Computed values

WC+SOC run on TiRhPtAu [Pmmm, No. 47], in the ZrRhPtAu lattice finished: calculated band gap Eg = 0.00 eV
sX-LDA run on RbKAgNbO4 [I-4, No. 82] finished: calculated band gap Eg = 3.79 eV
HSE12s run on TiSiO4 [I-4, No. 82], biaxial ε∥ = +3%, (001) plane finished: calculated band gap Eg = 6.01 eV
r2SCAN+rVV10 run on GeSeH2 [Cm], on the lattice of GeSH2 (remark: doubtful: two programs disagree under rev-vdW-DF2) finished: calculated band gap Eg = 1.92 eV
AM05 run on scheelite-type SrMoO4 finished: calculated band gap Eg = 3.75 eV
GGA-PBEsol run on Mg3BN3 [P4/mmm, No. 123], +1.2% [110] uniaxial strain (remark: doubtful: the gap is so narrow that the bands may be crossed or inverted) finished: calculated band gap Eg = 0.12 eV
r²SCAN run on BaSrAsI [R3m, No. 160], biaxial ε∥ = -0.8%, (11-20) plane finished: calculated band gap Eg = 1.64 eV
M05 run on Rb4BeP2 [R-3m] finished: calculated band gap Eg = 2.56 eV